First-principles data

Calculations on BaAuO2 [P6_3/mmc, no. 194] with DFT (PBEsol) yield a formation energy of -1.40 eV/atom.
Calculations on Sr2Ca3Zn2 [C2/m, no. 12] with OFR2 (remark: doubtful: it includes the strain energy of another functional's geometry) yield a formation energy of -0.09 eV/atom.
Calculations on Sc4Sb2PS [Cmmm, no. 65] with PET-MAD-S 1.6 (machine-learned potential) yield a formation energy of -1.44 eV/atom.
With DFT (PBEsol), we obtain for KLi2AsBr6 [R-3, no. 148] a formation energy of -1.30 eV/atom.
With GAM, we obtain for Ca3Ga2Ge2 [Immm, no. 71] (remark: doubtful: it includes the strain energy of another functional's geometry) a formation energy of -0.23 eV/atom.
Calculations on ZrPtNi4 [F-43m, no. 216] with DFT (LDA) yield a formation energy of -0.55 eV/atom.
In the lab, Cu2SnS3 (phase not stated) shows a formation enthalpy of -263.79 kJ/mol (298 K, from measured reaction enthalpy plus reference data). With DFT (LDA), we obtain for Cu2SnS3 [Cmc21] (remark: doubtful: it includes the strain energy of another functional's geometry) a formation energy of -0.43 eV/atom.
With PET-OMat-S (machine-learned potential), we obtain for BiSbSSeTe [Pm, no. 6] (remark: doubtful: it includes the strain energy of another functional's geometry) a formation energy of -0.25 eV/atom.